[r2SCAN meta-GGA] TiSi5C6 (P3m1) (remark: doubtful: it includes the strain energy of another functional's geometry): formation energy = -0.31 eV/atom
[PET-OMat-S (machine-learned potential)] In5GaP3As3 (P3m1): formation energy = -0.23 eV/atom
[MACE-MPA-0 (machine-learned potential)] Sn3Se2O4 (C2): formation energy = -1.01 eV/atom
[MACE-MPA-0 (machine-learned potential)] lanthanum aluminate (Imma): formation energy = -3.47 eV/atom; vs expt.: LaAlO3 (perovskite, R-3c): formation enthalpy -1801.6 kJ/mol (298 K)
[PET-OMat-S (machine-learned potential)] Sn2NiAg (P-3m1): formation energy = -0.11 eV/atom
[DFT (PBEsol)] Au4C3 (R-3m): formation energy = 1.61 eV/atom
[optB88-vdW] LaSc2In2N5 (R3m) (remark: doubtful: it includes the strain energy of another functional's geometry): formation energy = -1.03 eV/atom
[DFT (PBEsol)] NiPdPtRu3 (Pmm2) (remark: doubtful: it includes the strain energy of another functional's geometry): formation energy = 0.19 eV/atom
[MACE-MPA-0 (machine-learned potential)] Ga4InBN6 (P3m1): formation energy = -0.28 eV/atom
[DFT (PBEsol)] AlLa5O9 (R3): formation energy = -3.40 eV/atom
[DFT (PBE)] AlGaO3 (Pmn21): formation energy = -2.27 eV/atom
[DFT (PBEsol)] CuFe5Se6 (P-3m1): formation energy = -0.13 eV/atom
[DFT (PBE)] FeMnCs2S4 (Imm2) (remark: not the ground state): formation energy = -0.88 eV/atom
[PBE+D4] Ga5In2As2Sb5 (Cm): formation energy = -0.11 eV/atom
[PET-OMat-S (machine-learned potential)] Al3PBiSb (P3m1): formation energy = -0.13 eV/atom
[SevenNet-0 (machine-learned potential)] In2Sc2YN5 (Immm): formation energy = -1.04 eV/atom
[DFT-LDA] Ga3AlCdMgO8 (R3m) (remark: doubtful: it includes the strain energy of another functional's geometry): formation energy = -2.33 eV/atom
[DFT (PBE)] MoCaSrO4 (I4mm): formation energy = -2.49 eV/atom
[SevenNet-l3i5+D3(BJ) (machine-learned potential)] TiGeO4 (Cmmm): formation energy = -2.39 eV/atom
[DFT-LDA] SnSiS4 (P-3m1): formation energy = 0.21 eV/atom
[r2SCAN meta-GGA] Mo2Ti3N5 (I4/mmm): formation energy = -1.27 eV/atom
[MACE-MPA-0 (machine-learned potential)] ZnAlInO4 (R3m): formation energy = -2.18 eV/atom
[PET-OMat-S (machine-learned potential)] HfNb2CN2 (I4/mmm): formation energy = -1.02 eV/atom
[r2SCAN meta-GGA] Al2BiScO6 (R32): formation energy = -2.82 eV/atom